Calculated properties

formula & space group & case & theory & remark & result \\
\hline
bare Ta(110) & - & ordered monolayer of the sulfonic acid C8H18O3S (R-SO3H → RSO3* + ½ H2, R = octyl), 3.72 molecules per nm², 2 per cell & optB88-vdW on rev-vdW-DF2 geometries & not checked against measurements & SAM formation energy per molecule vs the unfunctionalized surface and gas-phase precursor (negative if exothermic) -3.44 eV \\
an O vacancy near the interface of SiO2 on relaxed Si0.5Ge0.5(001) & - & 0.1 Å into the Si0.5Ge0.5 from interface 1, total charge 0, reaction: Si-Si + H2 → Si-H + H-Si & r2SCAN+rVV10 + transition-state theory with a kT/h prefactor & one path at one site in one model; the reactants have a lower arrangement; not checked against measurements & log10 of the ZPE-corrected forward rate constant in s⁻¹ at 125 °C -4.5; log10 of the ZPE-corrected forward rate constant in s⁻¹ at 400 °C 2.9 \\
elementary step CH₂CHNH₂* + * → CHCHNH₂* + H* on Ni₂Al₃(101̄1) with Al termination & - & - & optB88-vdW//rev-vdW-DF2 & the same calculation in rev-vdW-DF2 missed its lab check; a much lower path may exist & activation barrier relative to the adsorbed reactant 1.58 eV; transition-state energy referenced to the vapor-phase reactant -0.78 eV \\
Au & Fm3̄m, #225 & Fᵢ migration, F in 7-fold Au coordination at the rate-determining saddle point for three-dimensional diffusion & r2SCAN & - & d_min(F-Au) 2.26 Å; distance from F to the nearest ideal Au lattice site 1.75 Å; fluorine hopping distance 1.78 Å \\
Cu & Fm-3m & solute Pb on the (111) surface, unreconstructed, with the B step (close-packed, with a triangular microfacet), on the vicinal (332) surface with terraces 11.7 Å wide, one Pb per 7.6 Å of step, with Pb attached to the step as an adatom & PBEsol & - & vertical position with respect to the bulk-terminated step edge (positive upward) 0.23 Å; lateral distance from the unrelaxed step edge (positive towards the lower terrace) 2.35 Å; d_min(Pb-Cu) 2.72 Å \\
*MoOF₄ → *MoF₄ + *O on Mo(110) predosed with silicon to 10.7 atoms nm⁻² & - & lateral cell area: 1.12 nm² & harmonic transition-state theory on RPBE//rev-vdW-DF2 & the path may rise further; only an estimate, as no saddle converged; may be too fast, as any rise to the separated fragments isn't counted; further bonds break past the saddle & 200 °C forward rate constant, log10(k/s⁻¹) 8.4; 300 °C forward rate constant, log10(k/s⁻¹) 9.0; 400 °C forward rate constant, log10(k/s⁻¹) 9.5; log10 γ at 300 °C, γ = reaction probability per gas-surface collision -5.0 \\
gas-phase reaction RhCl₃F₃ + HCl → RhCl₄F₂ + HF & - & - & ωB97X-D3(BJ) & a ground state's spin is unsure; a species has a lower, rearranged form & activation entropy at 298 K and 1 bar from separated reactants, quartet path -128.4 J/(mol K); ZPVE correction to ΔH‡ (quartet path, separated-reactant reference) 7.1 kJ/mol \\
zircon-type ZrSiO₄ & - & nickel interstitial, best-case growth conditions for incorporation, μ_Ni = 0 eV with the elemental standard state as zero & r2SCAN with HSE06 band edges & a lower state may be missing; not checked against measurements & formation energy at the VBM for charge state +2 -3.72 eV; formation energy at the VBM for charge state +1 -0.38 eV; formation energy at the VBM for charge state 0 4.12 eV; formation energy at the VBM for charge state -1 10.21 eV; formation energy at the VBM for charge state -2 15.60 eV; defect formation energy at mid-gap 2.73 eV \\
amorphous In-Zn oxide (In:Zn = 1:2) & - & O atom (bonded to 4 Zn; 3.79 Å from the defect) at an O vacancy (charge 0; the missing O was bonded to 1 In and 3 Zn; nearest metals Zn at 1.6 Å, In at 1.6 Å, Zn at 2.2 Å, Zn at 2.8 Å and In at 3.3 Å) & HSE06 on r2SCAN geometries & such values missed their lab check; a learned potential made the glass; it may ionize in a larger cell & ¹⁷O quadrupole coupling C_Q (eQV_zz/h) 1.91 MHz \\
bixbyite In₂O₃ & Ia3̄, #206 & phosphorus interstitial, q = +5, no scattering by free electrons or holes & HSE06 (partly with r2SCAN force constants) + T-matrix and Boltzmann transport & the same calculation in r2SCAN missed its lab check on dopants that give free carriers; the defect's scattering is probably a little low; rough, as it's largely extrapolated to long waves; rough, as an atom is too loosely held to be harmonic & lattice thermal conductivity (LTC) with 1 × 10^21 defects/cm^3 at room temperature 2.20 W/m-K \\
Si dangling bond (backed by one Ge, one O and one Si) near the interface of HfO₂/SiO₂ on Si₀.₇₅Ge₀.₂₅(001) strained to Si & - & 0.6 Å into the Si0.75Ge0.25 from interface 1, the upper (001) face of Si0.75Ge0.25 against SiO2, total charge 0, reaction: Si-H + H2S → Si-SH + H2 & HSE06 + transition-state theory with a kT/h prefactor & one path at one site in one model; an end point may not be fully relaxed; the products have a lower arrangement; not checked against measurements & log10 of the reverse-reaction rate per second with zero-point vibrational energy correction, 125 °C -16.9; log10 of the reverse-reaction rate per second with zero-point vibrational energy correction, 400 °C -4.5 \\
polar orthorhombic HfO₂ & Pca2₁, #29 & aluminum substituting for hafnium next to tantalum substituting for hafnium, charge +1, spin 1/2, about C1 symmetry, nucleus: Hf with 7 O at 2.04 to 2.26 Å, 3.68 Å from the atom with the most spin & DD-PBE0 on HSE06 geometries & the electron may be partly the host's own & spin density integrated over the atom's Voronoi cell -0.001 electrons \\